DFT results

When the (0001) surface plane of Pt9Ag17Hg (space group No. 160) is calculated with r2SCAN meta-GGA, the E_surf is 0.99 J/m².